Crystal & Space group & System & Theory & Remark & Magnetic moment [μB/atom] \\
\hline
GdLuO3 (gadolinium lutetium oxide) & P6_3/mmc, #194 & on the lattice of GdScO3 & HSE & - & 1.40 \\
C14H8Fe2N6O4S4 & P-1, #2 & at 8 GPa & HSE06+D3 & - & 0.05 \\
Fe-Pt-Pd-Ir compound FePtPd3Ir3 & Pmm2, #25 & spins 120° spiral & GGA-PBEsol & - & 0.00 \\
Co-Ni-Ag compound CoNi4Ag3 & P4mm, #99 & - & MVS & - & 0.57 \\
Y3Fe2Co6Ni & R-3m & - & PBEsol+SOC & - & 0.94 \\
C4H14F2CoN2O6 & P2_1/c, #14 & - & HISS & - & 0.10 \\
Fe-Pt-Co-Ni compound Fe2Pt2CoNi2 & C2/m, #12 & on the lattice of Fe2Pt2PdNi2 & GGA-PBEsol & - & 1.35 \\
Co-Ni-Al compound CoNi4Al5 & P3m1, #156 & - & MN15-L & - & 0.25 \\
FePt2Ge (iron platinum germanide) & Fm-3m, #225 & - & EV93 & - & 0.81 \\
MnAu4Mg3 & I4/mmm & - & WC & - & 0.50 \\
Fe2Pd2Ni5 & C2/m & -1.5% biaxial strain in the (010) plane & r²SCAN & - & 1.15 \\
InV4Cu3O12 & Im-3 & - & r²SCAN & - & 0.10 \\
CrSnO2 & P63/mmc & spins up-up-down-down & DFT-LDA & - & 0.00 \\
MnS2 & Fmm2 & - & rev-vdW-DF2 & doubtful: it relaxed to a cell whose proportions differ from the given one's by over 8% & 0.34 \\
SrMnSO6 & P312, #149 & - & GGA-PBEsol & - & 0.33 \\
BaMoAsO6 & P-31c, #163 & - & MS1 & - & 0.11 \\